Computed values

According to r2SCAN, h-BN-like Ga0.75Sc0.25N with 2.08% Lu substitution on the cation sublattice, layers constrained to be planar (stress-free, one quasi-random Ga35Sc12LuN48 cell) (remark: not checked against measurements) has a ΔE vs. wurtzite (B4) of 266.9 meV per formula unit. At the RPBE//rev-vdW-DF2 level, C2H2(ads) → 2 CH(ads) on Rh(111) (remark: not checked against measurements) shows a ΔE_r (each adsorbed species calculated separately) of -0.40 eV.